Simulation summary

## W<sub>3</sub>Rh<sub>5</sub> (space group Amm2), 6 GPa
PBEsol results
remark: without LO-TO splitting
highest zone-center phonon: 259 cm⁻¹

## Ca<sub>2</sub>MgSbBi (space group Cmc2<sub>1</sub>)
PBEsol results
remark: without LO-TO splitting
highest zone-center phonon: 257 cm⁻¹